Computed values

| Crystal | Space group | Method | Volume [A^3/atom] |
|---|---|---|---|
| InPd | No. 191 | r2SCAN | 20.3 |
| La4Ni6Au2SiGe7 | I-42m | SevenNet-0 (machine-learned potential) | 18.1 |
| HLi2S4Sb | No. 1 | PBEsol | 20.4 |
| Al2HfTi2Zn2 | No. 10 | SevenNet-0 (machine-learned potential) | 16.6 |